compound; system; theory; remark; result
non-crystalline SiO2 with 4.1 surface OH groups per square nanometer; "(benzene)(1,3-cyclohexadiene)ruthenium adsorbed on a full inhibitor layer of (dimethylamino)trimethylsilane (bound by SiMe3(NMe2) + H* → SiC3H9* + C2H7N; 2.8 per nm²), A = 1.45 nm² per cell"; transition-state theory on rev-vdW-DF2//r2SCAN+rVV10; "not checked against measurements; one patch of a glass that a learned potential made; the slab has a lower form; with estimated vibrations"; 150 °C rate constant for desorption as the intact molecule, as log10(k/s⁻¹) 12.7
bixbyite indium sesquioxide; F_i-H_i pair, minimum-energy configuration at every charge state; HSEsol; not checked against measurements; "relaxation volume in charge state 0 9.4 Å3; lowest (most negative or least positive) strain derivative of the formation energy among defect orientations, (001) biaxial tension, q = 0 -128 meV/%; (dE_f/dε_∥)_max over orientations, (001) biaxial strain, tension positive, q = 0 -91 meV/%; minimum ∂E_form/∂ε over orientations, uniaxial tension along [110] with lateral relaxation, charge state 0 -84 meV/%; strain derivative of the defect formation energy for uniaxial stress along [110] (tensile strain positive), charge state 0, maximum over defect orientations 1 meV/%"